{"compound": "tetragonal TiRh₂Al₃(110)", "space_group": "P4/mmm", "system": "t_film = 4.2 Å", "method": "r2SCAN", "work function Φ [eV]": 4.5}
{"compound": "orthorhombic Hf₂Ni₂AlSb", "space_group": "Fdd2", "system": "Zr on the Hf site, 1/8 substitution", "method": "PBEsol", "substitution energy E_sub [eV]": -0.2}
{"compound": "monoclinic Pb₅CdS₆", "space_group": "C2/m", "method": "HSE06", "calculated max. energy gap near E_F [eV]": 1.355, "calculated HOMO-LUMO gap [eV]": 1.355}
{"compound": "trigonal La₂SnI₂", "space_group": "P-3m1", "system": "ultrathin sheet, number of layers: 2", "method": "HSEsol", "ionization potential [eV]": 4.7}
{"compound": "trigonal Hf₂NiCu₃Ga₂(11-20)", "space_group": "P3m1", "system": "t_film = 6.2 Å", "method": "r2SCAN", "work function Φ [eV]": 4.8}
{"compound": "monoclinic Ba₂PdPH(010)", "space_group": "P2₁/m", "system": "t_film = 6.6 Å", "method": "HSE06", "electron affinity χ [eV]": 1.5}
{"compound": "tetragonal Ca₅Mg₄Y", "space_group": "P4/mmm", "system": "neutral Y vacancy, periodic cell with 40 atoms", "method": "r2SCAN", "average outward relaxation of the first-neighbor shell around the defect [angstrom]": -0.060, "largest displacement magnitude among host-lattice atoms [angstrom]": 0.610}
{"compound": "orthorhombic molybdenum diarsenide(100)", "space_group": "Cmc2₁", "system": "t_film = 9.7 Å", "method": "r²SCAN+SOC", "remark": "doubtful: it includes the strain energy of another functional's geometry", "γ_surf [J m⁻²]": 1.9}
{"compound": "trigonal CsTlTe(11-20)", "space_group": "P3m1", "system": "t_film = 14.9 Å", "method": "LDA", "ionization potential [eV]": 3.3}
{"compound": "orthorhombic NiZn₂O₄", "space_group": "Imma", "system": "Cu on the Zn site (6-fold site), 1/8 substitution", "method": "LDA", "remark": "doubtful: it includes the strain energy of another functional's geometry", "substitution energy E_sub [eV]": 1.8}
{"compound": "tetragonal VFePtPd(100)", "space_group": "I-4m2", "system": "t_film = 3.8 Å", "method": "PBEsol", "remark": "doubtful", "γ_surf [J m⁻²]": 2.5}
{"compound": "rhombohedral Mg₂YPd₄Al(11-20)", "space_group": "R-3m", "system": "t_film = 11.3 Å", "method": "HSE06", "D(E) averaged from about 0.2 eV below to about 0.2 eV above E_F [states/eV per atom]": 0.393}
{"compound": "Fr2KAlCl6", "space_group": "Fm-3m", "system": "(110) surface, 11.2 Å film", "method": "GAM", "calculated minimum direct energy gap [eV]": 3.925}
{"compound": "MgGa2GeN4", "space_group": "I-42m", "system": "S substituting for N, 25% S", "method": "HSE06", "remark": "doubtful: the cells may differ in a second way, such as a distortion that only some of them made, so their differences needn't come from the stated change", "calculated max. energy gap near E_F [eV]": 1.517}
{"compound": "monoclinic NbSeBr₃", "space_group": "P2/c", "system": "neutral Br vacancy (site 3 of 3), 40-site supercell, all Δμ = 0 relative to the elemental phases", "method": "r²SCAN+D3(BJ)", "defect formation energy [eV]": 2.5}
{"compound": "orthorhombic CaHOF(010)", "space_group": "Pmn2₁", "system": "t_film = 11.1 Å", "method": "LDA", "calculated VBM–CBM gap [eV]": 5.0}
{"compound": "hexagonal cadmium selenide", "system": "Nb on the Cd site, 25% Nb-doped", "method": "GAM", "remark": "doubtful: the moment doesn't fit the electron count, so bands are partly filled on this k-mesh", "net spin magnetisation per cell [Bohr magnetons]": 2.831, "maximum spin magnetic moment on a single atom [Bohr magnetons]": 1.981}
{"compound": "rhombohedral CaMg₃O₈", "space_group": "R-3", "method": "r2SCAN", "CBM effective mass [mₑ]": 1.58}
{"compound": "monoclinic ScBi₂S₄Cl(010)", "space_group": "C2/m", "system": "t_film = 3.9 Å", "method": "r²SCAN+D3(BJ)-ATM", "ionization potential [eV]": 6.8}
{"compound": "YTlGeBr6", "space_group": "P312", "method": "r2SCAN", "calculated VBM–CBM gap [eV]": 3.5}
{"compound": "tetragonal WRu₄Al₃(100)", "space_group": "I4/mmm", "system": "t_film = 8.5 Å", "method": "PBEsol", "D(E) averaged from about 0.2 eV below to about 0.2 eV above E_F [states/eV per atom]": 0.646}
{"compound": "tetragonal Ca₂Pd₃AuSi₄", "space_group": "P-4m2", "system": "Cu on the Au site, 1/4 substitution", "method": "r2SCAN", "D(E) averaged from about 0.4 eV below to about 0.4 eV above E_F [states/eV per atom]": 0.444}
{"compound": "tetragonal Li₂BaAs₂(100)", "space_group": "I4/mmm", "system": "t_film = 11.2 Å", "method": "TM", "calculated minimum direct energy gap [eV]": 0.443}
{"compound": "CrMo3C2N2", "space_group": "P3m1", "method": "SevenNet-l3i5 (machine-learned potential)", "ΔH_f [eV/atom]": -0.2}